Computed values

Q: What does r2SCAN meta-GGA give for Al5Co4Li3 [P4/mmm]?
A: The calculated band-gap energy is 0.0 eV.

Task: estimate the r2SCAN meta-GGA result for As3Bi2O12Sb3 [P-1].
Answer: calculated band-gap energy 3.0 eV

Q: What does r2SCAN meta-GGA give for SSe5 [C2]?
A: The E_form is 0.0 eV/atom.

Q: What does r2SCAN meta-GGA give for the (11-2) surface of LiYbYWO6 [P21]?
A: The specific surface energy is 1.1 J/m^2.

Task: estimate the r2SCAN meta-GGA result for Ba3CsNb4O13 [P4/mmm].
Answer: bulk modulus K 99 GPa

Task: estimate the GGA-PBEsol result for B4Hf2N3Sc3 [P6_3mc].
Answer: bulk modulus K 233 GPa

Task: estimate the r²SCAN+U result for CrGa3O6 [Amm2] (remark: with most of the surface rearranged).
Answer: area fraction of the dominant facet family in the Wulff shape 54 % and Wulff shape elongation 1

Task: estimate the HSEsol result for AlMgN4Re [P4_122].
Answer: E_form -0.6 eV/atom

Task: estimate the r2SCAN meta-GGA result for the (112) surface of TaNi2Pt [I4/mmm] (no spin).
Answer: specific surface energy 2.2 J/m^2

Q: What does r2SCAN meta-GGA give for the (2-11) surface of Cd3Na14O20Sb4 [P1]?
A: The specific surface energy is 0.8 J/m^2.

Q: What does rev-vdW-DF2 give for O42Sn27Ti [R3]?
A: The average volume per atom is 17 Å^3/atom.

Task: estimate the r2SCAN meta-GGA result for Cu12K3RbSe8 [R-3m].
Answer: high-frequency dielectric constant ε_∞ (r2SCAN) 5.19

Q: What does r²SCAN+rVV10 give for S2Sb2Se [C2/m]?
A: The theoretical density is 4.74 g/cm^3, the energy above the convex hull of competing phases is 26 meV atom⁻¹ and the E_coh per atom is 3.17 eV/atom.

Task: estimate the r²SCAN+rVV10 result for Se7Ta3 [P-3].
Answer: theoretical density 7.73 g/cm^3, energy above the convex hull of competing phases 45 meV atom⁻¹, E_coh per atom 5.22 eV/atom and electronic density of states at the Fermi level N(E_F) 0.56 per eV per atom

Q: What does r2SCAN meta-GGA give for As6Fe12K [P-31m]?
A: The E_form is -0.1 eV/atom.

Q: What does r2SCAN meta-GGA give for the (001) surface of Al2Te3 [I-42d]?
A: The VBM depth below vacuum (semi-local functional) is 5.80 eV and the EA (semi-local DFT) is 3.10 eV.